DFT results

We ran ωB97X-D3(BJ) on gaseous GeMe3(OSiH3)⁺ (doublet, cation of: trimethyl(siloxy)germane) and found that its shortest Ge-C distance (center to ligand) is 1.914 Å, its longest Ge-C distance (center to ligand) is 2.288 Å, its Ge-O distance is 1.722 Å, its smallest C-Ge-C angle is 100 degrees, its largest C-Ge-C angle is 126 degrees and its smallest C-Ge-O angle is 95 degrees.

We ran ωB97X-D3(BJ) on gaseous GeMeEt⁺ (doublet, cation of: ethyl(methyl)germanium) and found that its shortest Ge-C distance (center to ligand) is 1.932 Å, its longest Ge-C distance (center to ligand) is 1.952 Å and its C-Ge-C angle is 119 degrees.

We ran ωB97X-D3(BJ) on gaseous GeMe(vinyl)⁺ (doublet, cation of: methyl(vinyl)germanium) and found that its shortest Ge-C distance (center to ligand) is 1.894 Å, its longest Ge-C distance (center to ligand) is 1.934 Å and its C-Ge-C angle is 121 degrees.

We ran PBE0-D3(BJ) on gaseous GeMe3(iBu) and found that its shortest Ge-C distance (centre to ligand) is 1.954 Å, its longest Ge-C distance (centre to ligand) is 1.965 Å, its intrinsic atomic orbital charge on the central Ge is 1.00 e and its Bader charge on the central Ge is 1.60 e.

When gaseous GeEt3Cl⁺ (doublet, cation of: chlorotriethylgermane) is calculated with ωB97X-D3(BJ), the shortest Ge-C distance (center to ligand) is 1.929 Å, the longest Ge-C distance (center to ligand) is 2.256 Å, the Ge-Cl distance is 2.108 Å, the smallest C-Ge-C angle is 102 degrees, the largest C-Ge-C angle is 125 degrees and the smallest C-Ge-Cl angle is 98 degrees.

When gaseous Ge(MeCp)2 is calculated with PBE0-D3(BJ), the shortest Ge-C distance (centre to ligand) is 2.332 Å, the longest Ge-C distance (centre to ligand) is 2.728 Å, the intrinsic atomic orbital charge on the central Ge is 0.58 e and the Bader charge on the central Ge is 0.89 e.

When gaseous GeCp2 is calculated with PBE0-D3(BJ), the shortest Ge-C distance (centre to ligand) is 2.344 Å, the longest Ge-C distance (centre to ligand) is 2.733 Å, the intrinsic atomic orbital charge on the central Ge is 0.59 e and the Bader charge on the central Ge is 0.90 e.

When gaseous GeMe(vinyl)⁻ (doublet, anion of: methyl(vinyl)germanium) is calculated with ωB97X-D3(BJ), the shortest Ge-C distance (center to ligand) is 1.981 Å, the longest Ge-C distance (center to ligand) is 2.044 Å and the C-Ge-C angle is 97 degrees.